crystal  space group  case  functional  remark  result  lab value
Sc2ZrSe4  Cmmm  -  DFT (r2SCAN)  -  density of states within about 0.2 eV of the Fermi level 0.522 states/eV per atom  -
In2Ga2AlP5  R3m  -  AM05  -  mean electron mass 0.11 m_e  -
RbCsSc2Te4  P-6m2  -  mTASK  -  theoretical smallest direct gap 2.442 eV  -
SrPt3Sn2  P6/mmm  -  DFT (r2SCAN)  -  density of states within about 0.2 eV of the Fermi level 0.647 states/eV per atom  -
Zr4IrGa  I422  -  DFT (PBEsol)  -  energy of formation -0.56 eV/atom  -
GeCu  P6_3/mmc  -  hybrid DFT (HSE06)  -  theoretical band gap 0.00 eV  -
CaGa2O4  Fd-3m  -  DFT (LDA)  -  static permittivity 10.8  CaGa2O4 (phase not stated): static permittivity 10.6 (ceramic, at microwave frequency, sintered at 1275 C)
Mn2B  I4/mcm  at the lattice parameters of Co2B  DFT (PBEsol)  -  density of states within about 0.2 eV of the Fermi level 0.916 states/eV per atom  -
Cs2AuAs  Cmcm  -  RS-DDH  -  theoretical band gap 1.71 eV  -
Sr3Ca3Pt3Ag2Au  C2  ε_biax = -1.2% in the (100) plane  hybrid DFT (HSE06)  -  density of states within about 0.4 eV of the Fermi level 0.340 states/eV per atom; energy relative to the unstrained cell 2.356 meV/atom; mean in-plane stress, positive in tension -1.194 GPa  -
lonsdaleite Ge  -  +2% [1-100] uniaxial strain  vdW-DF3-opt2  -  lowest optical phonon at the zone centre (negative if imaginary) 37.52 cm⁻¹  -
B4N3P  Cm  -  GFN1-xTB (tight binding)  -  volume 7.4 Å³/atom  -
CsAuF6  R-3  ε_biax = -3% in the (10-10) plane  SevenNet-l3i5 (machine-learned potential)  -  volume 18.7 Å³/atom  -
Ba2AlNbO6  Fm-3m  at a pressure of 3 GPa  DFT (PBEsol)  without LO-TO splitting  top optical phonon 778 cm-1  -
LiYPdSi  F-43m  -  HSE12s  -  theoretical band gap 0.56 eV  -
Cu2GaAlO2Se2  C2  -  DFT (PBEsol)  -  volume 15.7 Å³/atom  -